Calculated properties

With r2SCAN meta-GGA, we obtain for Sc$_4$GaCSb (Cmcm) an Im ε$_{inter}$ at ħω = 0.5 eV of 25, an Im ε$_{inter}$ at ħω = 0.75 eV of 25, an Im ε$_{inter}$ at ħω = 1 eV of 22, an Im ε$_{inter}$ at ħω = 1.25 eV of 21, an Im ε$_{inter}$ at ħω = 1.5 eV of 24 and an Im ε$_{inter}$ at ħω = 2 eV of 14. Calculations on ordered MgIn$_{3.75}$Ga$_{0.25}$ (P4/mmm) with r2SCAN meta-GGA yield an Im ε$_{inter}$ at ħω = 3 eV of 4.3 and an Im ε$_{inter}$ at ħω = 5 eV of 0.92. Calculations on Ca2Ir2Sb (C2/c) with r2SCAN meta-GGA yield an Im ε$_{inter}$ at ħω = 3 eV of 12 and an Im ε$_{inter}$ at ħω = 5 eV of 6.5. Calculations on BaCu2Sb2 (P4/nmm) with r2SCAN meta-GGA yield an Im ε$_{inter}$ at ħω = 3 eV of 15 and an Im ε$_{inter}$ at ħω = 5 eV of 7.1. With r2SCAN meta-GGA, we obtain for the Sc-V compound ScV$_2$ (I4/mmm) an Im ε$_{inter}$ at ħω = 3 eV of 19 and an Im ε$_{inter}$ at ħω = 5 eV of 7.9. Calculations on monoclinic V$_6$C$_5$ (C2/m) with r2SCAN meta-GGA yield an Im ε$_{inter}$ at ħω = 0.5 eV of 66, an Im ε$_{inter}$ at ħω = 0.75 eV of 57, an Im ε$_{inter}$ at ħω = 1 eV of 46, an Im ε$_{inter}$ at ħω = 1.25 eV of 37, an Im ε$_{inter}$ at ħω = 1.5 eV of 30 and an Im ε$_{inter}$ at ħω = 2 eV of 21. Calculations on lanthanum zirconium arsenide (La$_4$ZrAs$_5$) (I4) with r²SCAN+rVV10 yield an Im ε$_{inter}$ at ħω = 3 eV of 9.6 and an Im ε$_{inter}$ at ħω = 5 eV of 8.2. With r2SCAN meta-GGA, we obtain for ScHfIn (I4mm) an Im ε$_{inter}$ at ħω = 3 eV of 17 and an Im ε$_{inter}$ at ħω = 5 eV of 7.9.